Computed values

crystal  system  method  remark  initial-state chemical shift of the O 1s binding energy from its mean in the defect-free film [eV]  ΔEB(O 1s, initial state) with respect to the same site in the defect-free cell [eV]
amorphous In-Zn mixed oxide with a molar In-to-Zn ratio of 1:3  O atom (bonded to 1 In and 3 Zn; 3.03 Å from the defect) at an O vacancy with one H 3.2 Å away (charge -1; as H on metal; the missing O was bonded to 4 Zn; the metals nearest to the vacant site are Zn at 1.5 Å, Zn at 1.6 Å, Zn at 2.0 Å, Zn at 2.7 Å and Zn at 3.2 Å)  r2SCAN meta-GGA  not checked against measurements; a learned potential made the glass; it may ionize in a larger cell; metals trap two of the electrons, and in HSE06 such forms are almost never as stable as charge +1; without the cell's charged background, about 0.2 eV higher per unit of positive charge; with the core hole its sign may differ  0.30  -0.14
non-crystalline In–Ga–Zn oxide with [In]:[Ga]:[Zn] = 1:1:2  O atom (bonded to 3 In and 1 Zn; 3.19 Å from the defect) at an O vacancy with one H 2.2 Å away (charge -1; as H on metal; the missing O was bonded to 2 Ga and 1 Zn; the metals nearest to the vacant site are Ga at 1.6 Å, Zn at 1.7 Å, Ga at 2.7 Å, Zn at 3.1 Å and Zn at 3.2 Å)  r2SCAN meta-GGA  not checked against measurements; a learned potential made the glass; metals trap two of the electrons, and in HSE06 such forms are almost never as stable as charge +1; includes a lasting rearrangement of the glass; without the cell's charged background, about 0.2 eV higher per unit of positive charge; with the core hole its sign may differ  -0.20  -0.07
amorphous In-Ga mixed oxide with a molar In-to-Ga ratio of 1:5  O atom (bonded to 4 Ga; to 3 Ga without the defect; 3.81 Å from the defect) at an O vacancy holding two H (charge 0; as two H on metals; the missing O was bonded to 3 Ga; nearest metals Ga at 2.0 Å, Ga at 2.1 Å, Ga at 2.5 Å, Ga at 3.4 Å and In at 3.5 Å)  r2SCAN meta-GGA  not checked against measurements; a learned potential made the glass; with the core hole its sign may differ  -0.23  0.51
amorphous In-Ga mixed oxide with a molar In-to-Ga ratio of 1:2  O atom (bonded to 1 In and 2 Ga; 3.17 Å from the defect) at interstitial H (charge -1; as a hydroxyl; nearest metals Ga at 2.5 Å, Ga at 2.6 Å, In at 2.6 Å, Ga at 2.8 Å and In at 2.8 Å)  r2SCAN meta-GGA  not checked against measurements; a learned potential made the glass; metals trap two of the electrons, and in HSE06 such forms are almost never as stable as charge +1; includes a lasting rearrangement of the glass; without the cell's charged background, about 0.2 eV higher per unit of positive charge; with the core hole its sign may differ  -0.06  -0.01
amorphous In-Ga mixed oxide with a molar In-to-Ga ratio of 3:1  O atom (bonded to 4 In; 2.75 Å from the defect) at an O vacancy with one H 2.3 Å away (charge -1; as H on metal; the missing O was bonded to 3 In; the metals nearest to the vacant site are In at 1.3 Å, In at 2.0 Å, In at 2.5 Å, In at 3.7 Å and In at 3.8 Å)  r2SCAN meta-GGA  not checked against measurements; a learned potential made the glass; the structure isn't a minimum in HSE06; it may ionize in a larger cell; metals trap two of the electrons, and in HSE06 such forms are almost never as stable as charge +1; without the cell's charged background, about 0.2 eV higher per unit of positive charge; with the core hole its sign may differ  -0.03  -0.14
non-crystalline In–Ga–Zn oxide with [In]:[Ga]:[Zn] = 1:2:1  O atom (bonded to 3 In and 1 Ga; to 2 In and 1 Ga without the defect; 3.10 Å from the defect) at an O vacancy holding two H (charge +2; as one H on metal and a hydroxyl; the missing O was bonded to 2 In, 1 Ga and 1 Zn; nearest metals Zn at 2.0 Å, In at 2.2 Å, In at 2.3 Å, Ga at 2.5 Å and In at 3.4 Å)  r2SCAN meta-GGA  not checked against measurements; a learned potential made the glass; without the cell's charged background, about 0.2 eV higher per unit of positive charge; with the core hole its sign may differ  0.14  0.39
non-crystalline In–Ga–Zn oxide with [In]:[Ga]:[Zn] = 2:1:2  O atom (bonded to 1 In, 1 Ga and 1 Zn; 3.33 Å from the defect) at an O vacancy (charge 0; the missing O was bonded to 1 In and 3 Zn; nearest metals Zn at 1.5 Å, In at 1.9 Å, Zn at 2.3 Å, Zn at 2.5 Å and Zn at 3.7 Å)  r2SCAN meta-GGA  not checked against measurements; a learned potential made the glass; with the core hole its sign may differ  0.13  0.23
amorphous Ga-Zn oxide (Ga:Zn = 1:5)  O atom (bonded to 4 Zn; 3.17 Å from the defect) at an O vacancy (charge 0; the missing O was bonded to 4 Zn; nearest metals Zn at 1.3 Å, Zn at 1.7 Å, Zn at 1.8 Å, Zn at 2.9 Å and Zn at 3.5 Å)  r2SCAN meta-GGA  not checked against measurements; a learned potential made the glass; with the core hole its sign may differ  0.20  -0.07
amorphous In-Zn mixed oxide with a molar In-to-Zn ratio of 1:1  O atom (bonded to 4 In; 3.09 Å from the defect) at interstitial H (charge -1; as a hydroxyl; nearest metals In at 2.6 Å, In at 2.7 Å, In at 3.2 Å, In at 3.2 Å and In at 3.4 Å)  r2SCAN meta-GGA  not checked against measurements; a learned potential made the glass; it may ionize in a larger cell; metals trap two of the electrons, and in HSE06 such forms are almost never as stable as charge +1; without the cell's charged background, about 0.2 eV higher per unit of positive charge; with the core hole its sign may differ  -0.23  -0.30
low-density amorphous structure of InGaZnO4 at 5.24 grams per cubic centimetre  O atom (bonded to 1 In and 2 Ga; 2.22 Å from the defect) at interstitial H (charge +1; as a hydroxyl; nearest metals Ga at 2.4 Å, Ga at 2.6 Å, In at 2.8 Å, In at 3.1 Å and Zn at 3.3 Å)  r2SCAN meta-GGA  not checked against measurements; a learned potential made the glass; includes a lasting rearrangement of the glass; without the cell's charged background, about 0.2 eV higher per unit of positive charge; with the core hole its sign may differ  0.11  0.20
non-crystalline In–Ga–Zn oxide with [In]:[Ga]:[Zn] = 3:1:1  O atom (bonded to 2 In and 1 Ga; 3.11 Å from the defect) at an O vacancy holding two H (charge 0; as two H on metals; the missing O was bonded to 4 In; nearest metals In at 2.1 Å, In at 2.2 Å, In at 2.4 Å, In at 2.6 Å and In at 3.8 Å)  r2SCAN meta-GGA  not checked against measurements; a learned potential made the glass; the structure isn't a minimum in HSE06; with the core hole its sign may differ  0.03  0.00
non-crystalline In–Ga–Zn oxide with [In]:[Ga]:[Zn] = 2:3:1  O atom (bonded to 1 In, 1 Ga and 2 Zn; 3.26 Å from the defect) at an O vacancy (charge 0; the missing O was bonded to 1 In, 1 Ga and 1 Zn; nearest metals In at 1.8 Å, Ga at 2.0 Å, Zn at 2.2 Å, In at 3.3 Å and In at 3.5 Å)  r2SCAN meta-GGA  not checked against measurements; a learned potential made the glass; includes a lasting rearrangement of the glass; with the core hole its sign may differ  -0.23  -0.12
non-crystalline In–Ga–Zn oxide with [In]:[Ga]:[Zn] = 3:2:1  O atom (bonded to 2 In and 1 Zn; to 2 In, 1 Ga and 1 Zn without the defect; 3.29 Å from the defect) at interstitial H (charge -1; as a hydroxyl; nearest metals Ga at 2.5 Å, In at 2.6 Å, Zn at 2.6 Å, Zn at 3.0 Å and In at 3.1 Å)  r2SCAN meta-GGA  not checked against measurements; a learned potential made the glass; it may ionize in a larger cell; metals trap two of the electrons, and in HSE06 such forms are almost never as stable as charge +1; includes a lasting rearrangement of the glass; without the cell's charged background, about 0.2 eV higher per unit of positive charge; with the core hole its sign may differ  -0.22  -0.17
non-crystalline In–Ga–Zn oxide with [In]:[Ga]:[Zn] = 1:3:6  O atom (bonded to 2 In and 2 Zn; 3.69 Å from the defect) at interstitial H (charge -1; as H on metal; nearest metals Zn at 1.6 Å, Zn at 1.7 Å, Zn at 2.9 Å, Zn at 3.1 Å and Zn at 3.2 Å)  r2SCAN meta-GGA  not checked against measurements; a learned potential made the glass; usually not the lowest form at this charge; includes a lasting rearrangement of the glass; without the cell's charged background, about 0.2 eV higher per unit of positive charge; with the core hole its sign may differ  0.13  -0.05
amorphous Ga-Zn mixed oxide with a molar Ga-to-Zn ratio of 1:1  O atom (bonded to 2 Ga and 1 Zn; 3.35 Å from the defect) at an O vacancy holding one H (charge +1; as H on metal; the missing O was bonded to 2 Ga and 2 Zn; nearest metals Ga at 1.8 Å, Ga at 2.1 Å, Zn at 2.4 Å, Zn at 2.4 Å and Zn at 3.5 Å)  r2SCAN meta-GGA  not checked against measurements; a learned potential made the glass; without the cell's charged background, about 0.2 eV higher per unit of positive charge; with the core hole its sign may differ  0.33  0.18
non-crystalline In–Ga–Zn oxide with [In]:[Ga]:[Zn] = 4:2:3  O atom (bonded to 1 In and 3 Zn; 3.71 Å from the defect) at an O vacancy holding one H (charge -1; as H on metal; the missing O was bonded to 1 In, 1 Ga and 1 Zn; nearest metals Ga at 1.8 Å, Zn at 2.5 Å, In at 2.6 Å, Zn at 3.0 Å and In at 3.5 Å)  r2SCAN meta-GGA  not checked against measurements; a learned potential made the glass; it may ionize in a larger cell; metals trap two of the electrons, and in HSE06 such forms are almost never as stable as charge +1; without the cell's charged background, about 0.2 eV higher per unit of positive charge; with the core hole its sign may differ  0.01  0.04